At the RPBE//rev-vdW-DF2 level, the decomposition of surface-bound HCOOH to surface-bound COOH and H on Mo(110) with 2.7 coadsorbed N(CH3)2 per nm² (in-plane cell area 1.12 nm²) shows an activation barrier from the adsorbed reactant of 0.21 eV, a reverse activation barrier from the separately adsorbed products of 1.07 eV and an energy of the transition state less that on the clean surface, both relative to the gas of 0.16 eV. According to optB88-vdW//rev-vdW-DF2, H loss from adsorbed AlH(CH3)2 to give Al(CH3)2* and H* on Al/Co-terminated CoAl(110) with 14.3 atoms/nm² of predeposited Al (in-plane cell area 0.91 nm²) (remark: the same calculation in rev-vdW-DF2 missed its lab check on clean surfaces' barriers; it may split as it lands) has an activation barrier from the adsorbed reactant of 0.17 eV. At the optB88-vdW//rev-vdW-DF2 level, the reaction chd* → cyclo[CH2CHCHCHCHCH]* + H* on Ru(0001) precovered with 1.3 PhEt per nm² (1.59 nm² cell, PhEt: ethylbenzene, chd: 1,3-cyclohexadiene) (remark: the same calculation in rev-vdW-DF2 missed its lab check on clean surfaces' barriers) shows an activation barrier from the adsorbed reactant of 0.09 eV. At the rev-vdW-DF2 level, *CH2NH2 decomposition to *CH2 + *NH2 over the Ni/Si-terminated (010) facet of NiSi (lattice constants b < a < c) (remark: this method missed its lab check) shows an activation barrier from the adsorbed reactant of 1.25 eV. According to RPBE//rev-vdW-DF2, the reaction Ir(CH2CHCHCH2)(Cp)* → Ir(cyclo[CCHCHCHCH])(CH2CHCHCH2)* + H* on Ir(100) (remark: the reactant is unbound in this method, so this means little) has an activation barrier from the adsorbed reactant of 0.42 eV. At the rev-vdW-DF2 level, *CH3NH → *CH3 + *NH on the Al-terminated (100) facet of NiAl (remark: this method missed its lab check) shows an activation barrier from the adsorbed reactant of 2.15 eV. At the rev-vdW-DF2 level, the elementary step Hf(NH)Br3* → HfBr3* + NH* on HfN(100) with mixed Hf/N termination (remark: this method missed its lab check; only an estimate, as no saddle converged) shows an activation barrier from the adsorbed reactant of 2.42 eV. According to optB88-vdW//rev-vdW-DF2, the decomposition of surface-bound RhCl3 to surface-bound RhCl2 and Cl on Rh(111) with 9.9 coadsorbed CO per nm² (in-plane cell area 1.01 nm²) (remark: the same calculation in rev-vdW-DF2 missed its lab check on clean surfaces' barriers) has an activation barrier from the adsorbed reactant of 0.38 eV and an energy of the transition state relative to the gas-phase reactant of -1.32 eV. At the rev-vdW-DF2 level, COH* → CO* + H* on Al/Cu-terminated θ-CuAl2(101) (remark: this method missed its lab check) shows an activation barrier from the adsorbed reactant of 0.49 eV. At the rev-vdW-DF2 level, chlorine loss from adsorbed MoCl5 (MoCl5* → MoCl4* + Cl*) on the Mo/Si-terminated (110) slab of tetragonal MoSi2 (remark: this method missed its lab check) shows an activation barrier from the adsorbed reactant of 0.42 eV and an energy of the transition state relative to the gas-phase reactant of -5.38 eV. At the optB88-vdW//rev-vdW-DF2 level, the reaction Ta(NH3)I5* → TaI5* + NH3* on N-terminated ε-TaN(10-11) (remark: the same calculation in rev-vdW-DF2 missed its lab check; the path may rise further; only an estimate, as no saddle converged; a reactant or product has no intact minimum; further bonds break past the saddle) shows an activation barrier from the adsorbed reactant of 0.02 eV. At the RPBE//rev-vdW-DF2 level, the reaction AlH3(N(CH3)3)* → AlH3* + N(CH3)3* on Al/Ir-terminated IrAl(110) precovered with 2.9 CH2CHCH2 per nm² (1.02 nm² cell) (remark: a bond is so stretched that an adsorbate may be little more than its pieces; the barrier may be far too high, as the path may not begin at the reactant's lowest pose; only an estimate, as no saddle converged) shows an activation barrier from the adsorbed reactant of 0.10 eV.